* S5 Se1 W2 Zr1 (space group Cm, No. 8), +2.25% equibiaxial strain in (001), other strain components zero: LAK theoretical band gap 0.00 eV
* LaBN2 (space group R-3m): HSE06 theoretical band gap 3.73 eV
* Ir5 Mo1 (space group Cmmm, No. 65), at a pressure of 16 GPa: GAM theoretical band gap 0.00 eV
* Sb1 Sr1 (space group Immm, No. 71): WC theoretical band gap 0.00 eV
* Hf1 In1 (space group P4/nmm, No. 129): HSE06 theoretical band gap 0.00 eV
* half-Heusler TiIrAs, biaxial ε<sub>∥</sub> = -0.5%, (001) plane: HSE06 theoretical band gap 1.58 eV
* ordered Cd<sub>0.25</sub>Hg<sub>0.25</sub>Zn<sub>0.5</sub>Te (space group P-4m2, No. 115): HSE06 theoretical band gap 1.27 eV
* F4 O2 Rb2 S1 (space group I4/mmm, No. 139): PBEsol theoretical band gap 4.24 eV
* ordered YTe<sub>0.5</sub>Se<sub>0.5</sub> (space group R3m, No. 160), uniaxially strained by +1.5% along [11-20], zero transverse strain: HSE06 theoretical band gap 0.00 eV
* AgIrS2 (space group R3m): HSE06 theoretical band gap 1.34 eV
* Ag1 Cl4 In1 (space group I-4, No. 82), at a pressure of 1.5 GPa: r2SCAN+D3(BJ) theoretical band gap 2.80 eV
* RbCdSbBr3Cl3 (space group P1), -1.6% uniaxial strain along [100]: PBEsol theoretical band gap 3.11 eV
* Ir1 Ni1 W2 (space group P4/mmm, No. 123): WC theoretical band gap 0.00 eV
* Mo1 N1 Nb1 (space group P4/nmm, No. 129), biaxial ε<sub>∥</sub> = +1%, (001) plane: WC theoretical band gap 0.00 eV
* F2 Ni1 O2 (space group P-1, No. 2): vdW-DF theoretical band gap 0.68 eV
* ordered Mg<sub>0.75</sub>Zn<sub>0.25</sub>O (space group C2/m, No. 12), at a pressure of 3 GPa: HSE06 theoretical band gap 5.27 eV